With r2SCAN ΔSCF on r2SCAN+rVV10 geometries, we obtain for a surface Co atom (bonded to 9 Co, and to Cl of the adsorbate; level with the adsorbate-free surface's top heavy atom; one of 6 alike) beside reacted MoOCl4 (split into Cl2MoO (on Co) and 2 × Cl (on Co)) on clean Co(0001) (coverage 1.19 × 10¹⁴ cm⁻²) (remark: its lab check passed, but had no case like this; other products may be lower; about the mean of a spin-split line) a Co 2p3/2 BE shift from the substrate signal of -0.13 eV, an initial-state component of the Co 2p3/2 binding energy shift with respect to the substrate line of -0.15 eV and a final-state component of the Co 2p3/2 CLS (referenced to the substrate line) of 0.02 eV.

With PBEsol ΔSCF on r2SCAN+rVV10 geometries, we obtain for a surface Co atom (bonded to H and 7 Si; 0.6 Å below the adsorbate-free surface's top heavy atom) beside reacted HBr (split into Br (on Co and Si) and H (on Co)) on pristine CoSi2(111) terminated by a complete Si–Co–Si triple layer (coverage 0.91 × 10¹⁴ cm⁻²) (remark: its lab check passed, but had no case like this; other products may be lower) a Co 2p3/2 BE shift from the substrate signal of -0.01 eV.